Simulation summary

We ran PBEsol on the rhombohedral C1 N1 Ti2(11-20) surface (R-3m) (thickness t = 7.5 Å) and found that its vacuum work function is 3.4 eV.

When Bi substituting for Hf in a sheet of HfSSe (14.3% Bi) is calculated with PBE (remark: doubtful: the moment doesn't fit the electron count, so bands are partly filled on this k-mesh), the net μ_spin per cell is 0.541 μB and the maximum local spin moment is 0.043 μB.

We ran PBEsol on Li2TaNbO6 (R3) and found that its cell length a is 5.201 Å and its lattice constant c is 14.18 Å.

When Cs3La2LuS6 (C2/m) is calculated with PBEsol, the bulk elastic modulus is 42 GPa.

Measurements on Co0.4Ni0.6 (alloy, Fm-3m) find a density of 9 g/cm³ (film, electrodeposited). When Co2Ni3 (Immm) is calculated with PBEsol, the cell length a is 2.436 Å, the lattice parameter b is 3.474 Å, the lattice constant c is 12.24 Å, the ρ_calc is 9.423 g cm⁻³, the average nearest-neighbor distance ⟨dNN⟩ is 2.429 Å and the minimum atomic pair distance r_min is 2.427 Å.

When tetragonal C1 Ge1 Si2 (P-4m2) is calculated with PBE (remark: doubtful: the cell and its end members may not have kept one structure), the excess enthalpy over a mechanical mixture of F-43m SiC and F-43m SiGe is 426.3 meV per atom.

When the (001) surface of TiNbN2 (I41/amd) (8.6 Å film) is calculated with optB88-vdW, the electronic density of states near the Fermi level (within about 0.2 eV) is 0.482 states/eV per atom.

When the monoclinic Bi1 O2 Rb1(001) surface (C2/c) (thickness t = 7.6 Å) is calculated with SevenNet-0 (machine-learned potential), the surface formation energy is 0.3 J/m².

When monoclinic Ge1 Si1 Ti2 (P2/m) is calculated with LDA, the electronic density of states near the Fermi level (within about 0.4 eV) is 0.659 states/eV per atom.

We ran PBEsol on a (0001) film of K (about 8 Å thick, with Rb for the outermost K) and found that its electronic density of states near the Fermi level (within about 0.2 eV) is 0.768 states/eV per atom.

Measurements on AlF3 (R-3c) find a band gap of 11.0 eV (approximate value). When ReO3-type AlF3 is calculated with TASK, the theoretical largest gap near EF is 11.29 eV and the theoretical gap between the highest occupied and lowest unoccupied levels is 11.29 eV.

When HfP (Fm-3m) is calculated with PBE, the theoretical band gap is 0.0 eV.